Crystal; Space group; Case; Method; Result
SnSi5C6; P3m1; +3% uniaxial strain along [11-20], other dimensions held; LDA; "orientationally averaged effective hole mass (harmonic average) 0.614 m_e; strain-induced change in total energy 13.21 meV atom⁻¹; tension-positive uniaxial stress 12.33 GPa"
Zr3Ge3N8; C2; -; PBE; orientationally averaged effective hole mass (harmonic average) 0.999 m_e